Computed values

Q: What does r²SCAN give for rhombohedral AlCu3 (R-3m, no. 166)?
A: The electron-phonon resistivity at 300 K is 4.7 μΩ cm.